With r2SCAN with spin–orbit coupling, we obtain for tetragonal HfZr$_2$Pt$_4$Sb$_4$ (space group I-42m, #121) (remark: The undoped crystal's own electrons and holes change the coefficient by 10 μV/K or more up to 10¹⁸ per cm³ at 900 K, and the second set's often at heavier doping and lower temperature too. Those values hang on the gap, and on giving electrons and holes the same relaxation time. HSE06 gives these bands a gap of 1.15 eV) a Seebeck coefficient S of the undoped material at 600 K of -197 μV/K and a Seebeck coefficient S of the undoped material at 900 K of -114 μV/K.